DFT results

According to DFT (r2SCAN), the (201) face of Y3HfAs4 (Cmmm, No. 65) (top layer Y3HfAs4, then Y3HfAs4) has a γ_surf of 0.72 J m⁻².
According to r²SCAN+rVV10, the (011) face of Pb2HgCrO6 (P-1, No. 2) (top layer Pb (out of PbO), then O (out of PbO) and Hg) has a γ_surf of 0.45 J m⁻².
According to DFT (r2SCAN), the (10-10) face of Co2AlSi2 (P-3m1, No. 164) (top layer a half layer of Al, then CoSi) has a γ_surf of 1.94 J m⁻².
At the DFT (r2SCAN) level, the (100) surface of Cr2TiS4 (C2/m) (ending in Cr over 2 S) shows a γ_surf of 0.52 J m⁻².
At the r²SCAN+rVV10 level, the (001) face of BaLaBi2S6 (P2_1/c, No. 14) (top layer Bi (out of BiS), then S, S (out of BiS), Ba, S, LaS, S, Bi, S, S, Bi, S, LaS, S, Ba and BiS) shows a γ_surf of 0.83 J m⁻².
According to DFT (r2SCAN), the (100) face of Ba3AlO4F (Pnma, No. 62) (top layer O (out of OF), then F (out of OF), 2 Ba, Al, 2 O, Ba, O, O, Ba, 2 O, Al, 2 Ba, OF, OF and 2 Ba) has a γ_surf of 1.03 J m⁻².
At the r²SCAN+U level, the (11-20) face of rhombohedral iron(III) fluoride (R-3c, No. 167) (top layer 2 F, then F) shows a γ_surf of 0.78 J m⁻².
According to DFT (r2SCAN), the (010) face of Ca2Au2InAl3 (Cm, No. 8) (top layer Ca2Au2InAl3, then Ca2Au2InAl3) has a γ_surf of 1.11 J m⁻².
At the DFT (r2SCAN) level, the (01-12) face of GaVO2 (R-3m, No. 166) (top layer O, then GaV) shows a γ_surf of 1.08 J m⁻².
At the DFT (r2SCAN) level, the (011) face of SrZr(PO4)2 (P-1, No. 2) (top layer O (out of 3 O), then 2 O (out of 3 O) and O) shows a γ_surf of 0.65 J m⁻².
At the DFT (r2SCAN) level, the (010) face of Tb5S7 (C2/m, No. 12) (top layer Tb5S7, then Tb5S7) shows a γ_surf of 1.17 J m⁻².
According to DFT (r2SCAN), the (10-10) face of Ti2GeC MAX phase (P6_3/mmc, No. 194) (top layer Ge (out of Ti2Ge), then 2 Ti (out of Ti2Ge) and 2 C) has a γ_surf of 1.83 J m⁻².